DFT results

| Crystal | Symmetry | System | Theory | Remark | Result |
|---|---|---|---|---|---|
| monoclinic RhSnTe | P2₁/c | - | HSE06 | - | calculated minimum direct energy gap 0.697 eV |
| tetragonal BaCeCo₂O₆ | P4/mmm | - | SevenNet-l3i5 (machine-learned potential) | - | C44 46.46 GPa; Hill-averaged Poisson ratio 0.192; longitudinal acoustic velocity (polycrystalline average) 4.253 km/s; transverse acoustic velocity v_T in polycrystalline form 2.626 km/s; Debye temperature Θ_D from the average sound velocity 379.1 K |
| Au2Ag6Bi | Immm | at 1.5 GPa | AM05 | doubtful: the k-mesh, or the interpolation on it, may be too coarse | average DOS within approximately ±0.2 eV of the Fermi level 0.256 states/eV per atom |
| rhombohedral As₂In₅P₂Sb | R3m | - | rSCAN | doubtful: it includes the strain energy of another functional's geometry | E_form -0.32 eV atom⁻¹ |
| CoAu5In2Bi2 | P3m1 | - | r²SCAN | - | V/N 21.9 Å³/atom |
| monoclinic CdClI | P2₁/m | +3.6% uniaxial deformation along [001] | HSE12 | - | calculated minimum direct energy gap 3.643 eV |
| Mn2PdAl3 | P4/mmm | spins ferromagnetic | PBEsol | - | average DOS within approximately ±0.4 eV of the Fermi level 0.507 states/eV per atom; spin polarization ratio near the Fermi energy -42.13 %; maximum atom-resolved spin moment 2.101 Bohr magnetons |
| monoclinic O₁₆SeSr₂TeV₄ | C2/m | at 4.5 GPa | SevenNet-0 (machine-learned potential) | - | V/N 14.3 Å³/atom |
| cubic AgIn₂Sc | Fm3̄m | - | PBEsol | - | shear modulus (VRH average) 21.84 GPa; isotropic Young's modulus in the Voigt–Reuss–Hill (VRH) scheme 59.70 GPa; C11 97.30 GPa; C12 63.39 GPa; C44 25.87 GPa; Hill-averaged Poisson ratio 0.367 |
| Ti2Ag | I4/mmm | +0.75% uniaxial strain along [100] | SevenNet-l3i5 (machine-learned potential) | - | elastic strain energy 0.157 meV/atom; applied uniaxial stress (σ > 0 for tension) 0.395 GPa |
| PbSn4HgSe6 | P2/m | +3% biaxial strain in the (010) plane | r²SCAN | - | longest Pb bond length in the first coordination shell 3.147 Å; strain component in the direction normal to (010) -2.593 % |
| monoclinic NPRu | Cm | - | LAK | doubtful: it includes the strain energy of another functional's geometry | E_form -0.20 eV atom⁻¹ |